First-principles data

cadmium titanium tin oxide CdTi2SnO6 (No. 148) by DFT (r2SCAN) => net magnetic moment μ 0.00 μ_B/atom
cesium tantalum sulfide CsTaS3 (No. 19) by DFT-PBEsol => net magnetic moment μ 0.00 μ_B/atom
cesium lutetium oxide CsLuO2 (No. 160) by r2SCANh => net magnetic moment μ 0.00 μ_B/atom
AlNdTeO6 (No. 149) by r2SCAN+rVV10 (remark: 4f moments left out) => net magnetic moment μ 0.00 μ_B/atom
titanium monosulfide (TiS) (No. 194) by DFT-PBE => net magnetic moment μ 0.00 μ_B/atom
diuranium pentoxide (U2O5) (No. 8) by r2SCAN+U => net magnetic moment μ 0.21 μ_B/atom
YSc4Si3 (P-31m) by DFT-PBE => net magnetic moment μ 0.00 μ_B/atom
full-Heusler MnPd2Sb by DFT (r2SCAN) => net magnetic moment μ 1.11 μ_B/atom [measured: saturation moment per atom = 1.1 μB (L2_1 Heusler)]
tin monoxide (SnO) (No. 215) by DFT-PBE => net magnetic moment μ 0.00 μ_B/atom
LuRb2Br4Cl (No. 63) by DFT-PBE => net magnetic moment μ 0.00 μ_B/atom
NaMgCN5 (No. 11) by DFT (r2SCAN) => net magnetic moment μ 0.00 μ_B/atom
CsPbBr3 (C2/m) by HSEsol => net magnetic moment μ 0.00 μ_B/atom
rubidium lutetium chloride RbLuCl4 (No. 13) by r2SCAN+rVV10 => net magnetic moment μ 0.00 μ_B/atom
VCoNaSiO6 (No. 5) by r2SCAN+U (remark: the magnetic order is undecided) => net magnetic moment μ 0.30 μ_B/atom
TlPaSe3 (P63mc) by r2SCAN+rVV10 => net magnetic moment μ 0.00 μ_B/atom
CdTl2GeTe4 (No. 121) by hybrid DFT (HSE06) => net magnetic moment μ 0.00 μ_B/atom
pyrite-type SiP2 (Pa-3) by DFT (r2SCAN) => net magnetic moment μ 0.00 μ_B/atom
alpha-UB2C by DFT (r2SCAN) => net magnetic moment μ 0.00 μ_B/atom
potassium vanadium trifluoride (KVF3) (No. 176) by DFT-PBE => net magnetic moment μ 0.00 μ_B/atom
manganese palladium chloride MnPd2Cl6 (No. 162) by r2SCAN+U+rVV10 => net magnetic moment μ 0.00 μ_B/atom
Bi8O9Se3 (No. 44) by DFT-PBEsol => net magnetic moment μ 0.00 μ_B/atom
rubidium cadmium palladium fluoride Rb2CdPdF6 (No. 225) by DFT (r2SCAN) => net magnetic moment μ 0.00 μ_B/atom
bismuth palladium gold oxide BiPdAuO4 (No. 15) by DFT-PBE => net magnetic moment μ 0.00 μ_B/atom
lithium iridium nitride Li4IrN2 (No. 71) by DFT (r2SCAN) => net magnetic moment μ 0.03 μ_B/atom